Calculated properties

When K$_3$Sb (space group P6$_3$/mmc) is calculated with PET-OMAD-S (machine-learned potential), the B$_0$ is 12 GPa.

When BaSrS2O8 (space group R-3) is calculated with HISS+SOC, the B$_0$ is 47 GPa.

We ran HSE06 on BaCa$_2$Al (space group P4/mmm) and found that its B$_0$ is 18 GPa.

When W3Te4 (space group P63/m) is calculated with PET-MAD-S 1.6 (machine-learned potential), the B$_0$ is 61 GPa.

We ran PBEsol on V$_6$PtZn (space group Pm$\bar{3}$) and found that its B$_0$ is 211 GPa.

We ran PET-MAD-S 1.6+D3(BJ) (machine-learned potential) on Cd$_2$Be$_3$STe$_4$ (space group R3m) and found that its B$_0$ is 53 GPa.

We ran rVV10 on Hf$_3$Te$_2$SH$_3$Br$_3$ (space group Cm) and found that its B$_0$ is 39 GPa.

When Cd2HgZnTe4 (space group P3m1) is calculated with LDA, the B$_0$ is 47 GPa.

When ordered GaP$_{0.8}$Sb$_{0.2}$ (space group I$\bar{4}$m2) is calculated with MACE-MPA-0 (machine-learned potential), the B$_0$ is 72 GPa.

We ran PBEsol on La$_2$AgIn$_3$ (space group Cm) and found that its B$_0$ is 63 GPa.

When Mn$_4$PtNi (space group Cmmm) is calculated with r²SCAN (remark: doubtful: it relaxed to a cell whose proportions differ from the given one's by over 8%), the B$_0$ is 91 GPa.

When HgZn3Se3Te (space group P3m1) is calculated with PBEsol, the B$_0$ is 55 GPa.

When Na$_2$LiTlI$_4$ (space group Cmmm) is calculated with PBEsol, the B$_0$ is 19 GPa.

We ran PET-MAD-S 1.6 (machine-learned potential) on Fr2AsIBr4 (space group I4mm) and found that its B$_0$ is 12 GPa.

We ran PBEsol on SrPtP (space group P6$_3$/mmc) and found that its B$_0$ is 95 GPa.

When Pt$_5$SiP (space group P4/mmm) is calculated with PBEsol, the B$_0$ is 246 GPa.

When Cs$_2$Te$_5$ (space group C2/m) is calculated with PET-OMat-S (machine-learned potential), the B$_0$ is 10 GPa.

We ran SevenNet-0 (machine-learned potential) on CdZn$_3$S$_3$Se (space group R3m) and found that its B$_0$ is 62 GPa.

We ran BLYP on RbNaAg$_4$Au$_2$S$_4$ (space group C2/m) and found that its B$_0$ is 16 GPa.

We ran PBEsol on K$_2$ScH$_5$ (space group P4/mmm) and found that its B$_0$ is 15 GPa.

When BaSrPdO2Se (space group I4/mmm) is calculated with HSE06, the B$_0$ is 73 GPa.

We ran PBEsol on VPd$_2$Zn (space group P4/mmm) and found that its B$_0$ is 191 GPa.

When La$_2$Ir$_3$Ga (space group R$\bar{3}$m) is calculated with PET-OMat-S (machine-learned potential), the B$_0$ is 141 GPa.

We ran PBEsol on Cu$_3$In$_2$RhO$_6$ (space group C2/m) and found that its B$_0$ is 148 GPa.